Task: estimate the LDA result for Al3 As3 Ga2 N1 P1 (Cm).
Answer: E_form -0.5 eV atom⁻¹

Task: estimate the SevenNet-l3i5 (machine-learned potential) result for Al1 O6 Pb2 Ta1 (Fm-3m) ((001) plane strained biaxially by -2%).
Answer: ΔE vs. the undeformed cell 8.612 meV/atom and average in-plane stress (tensile positive) -5.725 GPa

Task: estimate the SevenNet-0 (machine-learned potential) result for ordered In0.4Al0.6As0.6Sb0.4 (Imm2).
Answer: atomic volume 28 Å3/atom

Task: estimate the r²SCAN result for Cu1 F1 Sr1 Te1 (P4/nmm) (uniaxially strained by -1.2% along [100]) (remark: without LO-TO splitting).
Answer: ω_max(Γ) 278 cm-1

Q: What does PET-MAD-S 1.6+D3(BJ) (machine-learned potential) give for ordered Cs0.5Na0.5MgAs0.75P0.25 (I4mm) (at p = 4 GPa)?
A: The atomic volume is 24 Å3/atom.

Q: What does LDA give for Mg1 Sr1 Te2 (R-3m)?
A: The atomic volume is 30 Å3/atom.

Q: What does HSE give for Sc2 Se1 (P6_3mc)?
A: The average DOS within approximately ±0.2 eV of the Fermi level is 0.837 states/eV per atom.

Q: What does MACE-MPA-0 (machine-learned potential) give for As1 Ni1 Pd1 (P-62m)?
A: The atomic volume is 14 Å3/atom.

Q: What does PET-OMat-S (machine-learned potential) give for Ag3 Cu6 Rh1 (Pm)?
A: The E_form is 0.1 eV atom⁻¹.

Task: estimate the CHGNet 0.3.0 (machine-learned potential) result for Ca1 F6 Fe1 (R-3) (remark: without LO-TO splitting).
Answer: ω_max(Γ) 798 cm-1

Task: estimate the AM05 result for Au5 Sb1 Zr1 (P4/mmm) (in the unit cell of ZrPt5Sb).
Answer: average DOS within approximately ±0.2 eV of the Fermi level 0.459 states/eV per atom

Task: estimate the SevenNet-l3i5 (machine-learned potential) result for Cs5AuO2S (P4/mmm).
Answer: atomic volume 39 Å3/atom

Task: estimate the optB88-vdW result for Al1 B2 Ga1 O7 Sr1 (R3).
Answer: atomic volume 15 Å3/atom

Q: What does optB86b-vdW give for Mn8 N1 (Fm-3m)?
A: The computed bandgap energy is 0.0 eV.

Q: What does vdW-DF-C09 give for Au1 Ca1 Ga1 La1 (F-43m)?
A: The average DOS within approximately ±0.2 eV of the Fermi level is 0.632 states/eV per atom, the average vF is 4.880 10⁵ m/s, the shear modulus (VRH average) is 25.45 GPa, the isotropic Young's modulus in the Voigt–Reuss–Hill (VRH) scheme is 67.32 GPa, the c11 is 83.18 GPa and the c12 is 53.22 GPa.

Task: estimate the HSE result for ordered In0.6Ga0.4As (R3m) (remark: doubtful: it includes the strain energy of another functional's geometry).
Answer: E_form -0.4 eV atom⁻¹

Q: What does LDA give for Mo5WH6 (P-62m) (remark: doubtful: it includes the strain energy of another functional's geometry)?
A: The energy relative to the composition-weighted average of WH and MoH in their P63/mmc forms is -1.205 meV/atom.

Q: What does GGA-PBEsol give for Ag1 Al1 Mg2 (P6_3/mmc)?
A: The computed bandgap energy is 0.0 eV.

Q: What does r²SCAN give for Sc3In3GaN7 (R3m) (-0.5% biaxial strain in the (0001) plane)?
A: The lowest zone-center optical phonon frequency (negative if imaginary) is 67.07 cm-1, the ε∞ (isotropic average) is 8.716 and the static refractive index n(0) averaged over directions is 2.952.

Task: estimate the GGA-PBEsol result for Hf1 S1 (I4_1md) (remark: without LO-TO splitting).
Answer: ω_max(Γ) 360 cm-1

Q: What does LDA give for Bi3 In4 Sb1 (I4mm)?
A: The atomic volume is 28 Å3/atom.

Q: What does HSE give for ordered LiAlSe0.5S1.5 (C2)?
A: The computed bandgap energy is 4.4 eV.

Task: estimate the GW (G₀W₀@HSE06) result for SnSi3 (Cm).
Answer: computed bandgap energy 1.0 eV

Task: estimate the r²SCAN result for Ni3 Ti2 (C2/m).
Answer: theoretical density 7.206 g/cm^3, ⟨dNN⟩ 2.467 angstrom, cell parameter a 8.187 angstrom, unit cell dimension b 3.574 angstrom, cell length c 5.848 angstrom and conventional unit-cell parameter β 132.9 degrees

Task: estimate the Stillinger-Weber (force field) result for ordered Cd0.4Zn0.6Se0.6Te0.4 (R3m) ((11-20) plane strained biaxially by -1%).
Answer: atomic volume 26 Å3/atom

Task: estimate the HSE result for Bi2 Cd1 Hf1 O6 (R3).
Answer: computed lowest direct band-gap energy E_dir 4.411 eV and hole eff. mass (directional harmonic avg.) 1.881 mₑ

Task: estimate the rSCAN result for ordered SrHgP0.5As0.5 (P-6m2) (remark: doubtful: it includes the strain energy of another functional's geometry).
Answer: E_form -0.6 eV atom⁻¹

Task: estimate the MACE-MPA-0 (machine-learned potential) result for Hg1 In1 Ni1 Rh1 (F-43m) (remark: without LO-TO splitting).
Answer: ω_max(Γ) 158 cm-1

Q: What does r²SCAN give for ordered AlP0.25Sb0.75 (P3m1)?
A: The lowest zone-center optical phonon frequency (negative if imaginary) is 45.12 cm-1.

Q: What does GGA-PBEsol give for Al2 As1 Ga2 N3 (P3m1)?
A: The average DOS within approximately ±0.2 eV of the Fermi level is 0.168 states/eV per atom.

Task: estimate the GGA-PBEsol result for Mo1 Ti2 (C2/m).
Answer: resistivity ρ at 300 K 49 uOhm cm

Task: estimate the GGA-PBEsol result for In5 Ti3 (Pmmm).
Answer: E_form -0.2 eV atom⁻¹